First-principles data

When the (110) surface plane of stetindite (CeSiO4) (9.9 Å thick) is calculated with HSE06 hybrid DFT, the calculated smallest direct gap is 3.403 eV. We ran r2SCAN+SOC on Sc6Te5 [C2/m] and found that its mean density of states in a window of roughly ±0.4 eV centred on E_F is 0.900 states/eV per atom. We ran r2SCAN+D3(BJ) on a neutral Sc interstitial (Sc_i) in ScHf3Te8 [C2/m] (24-atom simulation cell) and found that its maximum atomic displacement in the host lattice is 0.131 Å. When α-Cu3V2O8 [P-1] is calculated with r2SCAN meta-GGA, the max. atomic spin moment m_s is 0.687 Bohr magnetons. When the (11-20) surface of Mg2Zn3SSe4 [R3m] (6.0 Å film) is calculated with r2SCAN meta-GGA, the EA is 3.24 eV. We ran HSE06 hybrid DFT on the (100) surface plane of SrCuNiP2 [I-4m2] (6.0 Å thick) and found that its calculated energy band gap is 0.00 eV. We ran OFR2 on TiPd4Au3 [C2/m] and found that its mean density of states in a window of roughly ±0.4 eV centred on E_F is 0.520 states/eV per atom. When a neutral B interstitial (B_i) in CrPd4Au4 [I4/mmm] (27-atom supercell, referenced to the pure elements) is calculated with r2SCAN meta-GGA (remark: not the ground state; doubtful: it includes the strain energy of another functional's geometry), the formation energy is 0.10 eV. We ran DFT (PBEsol) on the (10-10) surface plane of BaMn3As3 [P63/m] (15.0 Å thick) (remark: doubtful: the cells may be in different spin or electronic states, so their differences needn't come from the stated change) and found that its mean density of states in a window of roughly ±0.2 eV centred on E_F is 0.577 states/eV per atom, its spin polarization near E_F is -7.52 % and its max. atomic spin moment m_s is 1.899 Bohr magnetons. We ran PBEsol+DMFT on TiTaWAl [P4mm] and found that its largest long-lived d-shell local moment in the paramagnetic state is 0.051 Bohr magnetons, its largest instantaneous d-shell magnetic moment is 1.607 Bohr magnetons and its mass enhancement m*/m is 1.043. We ran TM on the (100) surface plane of Hf3Zr2Mn [Cmmm] (9.7 Å thick) and found that its mean density of states in a window of roughly ±0.2 eV centred on E_F is 1.318 states/eV per atom. We ran SevenNet-l3i5 (machine-learned potential) on the (100) surface plane of USbS [P4/nmm] (10.0 Å thick) and found that its surface energy per unit area is 0.64 J/m². When Ti4MoRh11 [P4/mmm] (intermediate defect pair) is calculated with DFT-LDA, the mean density of states in a window of roughly ±0.4 eV centred on E_F is 0.908 states/eV per atom. We ran HSE06 hybrid DFT on a neutral Rh-on-Si antisite in IrRhCuSi [F-43m] (32-atom cell, from the pure elements) (remark: doubtful: it includes the strain energy of another functional's geometry) and found that its formation energy is 3.24 eV. We ran r2SCAN meta-GGA on the (010) surface plane of laurionite-type HPbOI (4.2 Å thick) and found that its EA is 2.54 eV. When a neutral W vacancy (V_W) (site 1 of 2) in WMoS2Te2 [Pm] (24-atom simulation cell) is calculated with r2SCAN+rVV10, the average displacement of first-nearest-neighbor atoms away from the defect site is -0.021 Å and the maximum atomic displacement in the host lattice is 0.289 Å. When the (110) surface plane of Co2ZnGe [P4/mmm] (8.0 Å thick) is calculated with DFT (PBEsol), the mean density of states in a window of roughly ±0.2 eV centred on E_F is 0.858 states/eV per atom. When the (101) surface plane of HfTa5Mo4 [P4/mmm] (6.3 Å thick) is calculated with HSE06 hybrid DFT, the E_vac − E_F is 3.75 eV. When the (100) surface plane of RbO8 [C2/m] (10.5 Å thick) is calculated with HSE06 hybrid DFT, the calculated energy band gap is 0.00 eV. We ran HSE06 hybrid DFT on the (001) surface plane of MgRhIn2 [Cmcm] (12.6 Å thick) and found that its mean density of states in a window of roughly ±0.2 eV centred on E_F is 0.423 states/eV per atom. When CaPd2SiP [I4mm] is calculated with DFT (PBEsol), the a-axis length is 4.113 Å, the lattice parameter c is 9.791 Å, the ρ_calc is 6.254 g/cc, the average distance from each atom to its closest neighbor is 2.488 Å and the closest atom–atom distance is 2.242 Å. We ran r2SCAN meta-GGA on a neutral K vacancy (V_K) (9-fold site) in K6CdTe4 [P63mc] (44-atom supercell, referenced to the pure elements) and found that its formation energy is 2.83 eV. We ran HSE06 hybrid DFT on a (110)-oriented slab of SrCa4Mg (thickness ≈ 8 Å, indices referred to the ordered cell, Ba substituted for the outermost Ca) and found that its calculated energy band gap is 0.00 eV. We ran HSE06 hybrid DFT on the (101) surface plane of SrNi2Ge2 [I4/mmm] (11.5 Å thick) and found that its E_vac − E_F is 4.35 eV.